DFT results

compound, space group, case, method, remark, DOS near EF (about ±0.4 eV) [states/eV per atom]
Ti2SnN3Br, "P4/mmm, No. 123", "neutral nitrogen vacancy (VN) (5-fold site), 28-atom cell", revPBE, -, 0.451
TaNbSSe3, "P3m1, No. 156", "lutetium substituting for tantalum (LuTa), 1 in 4", PBE+D3(BJ), -, 0.563
Ti, Cmmm, "Hf substituting for Ti (14-fold site), under +3% of biaxial strain in the (10-10) plane, 8.33% Hf", DFT (PBE), -, 1.191
NbMoSe4, "P-6m2, No. 187", "bismuth substituting for selenium (BiSe) (next to 3 Mo), 6.25% Bi", r²SCAN+D3(BJ), doubtful, 0.493
Ag3Pb3AuSb, "Pmm2, No. 25", "bismuth substituting for antimony (BiSb), 1 in 4", DFT (PBEsol), -, 0.407
W5MoN6, "Pmm2, No. 25", -, revPBE, -, 0.491
LaSb2As3, Amm2, under +1.5% of biaxial strain in the (10-10) plane (on the ordered crystal's own axes), DFT (r2SCAN), -, 0.346
PbSnZnSe3, "P3m1, No. 156", "neutral zinc vacancy (VZn), 24-atom cell", RPBE, -, 0.181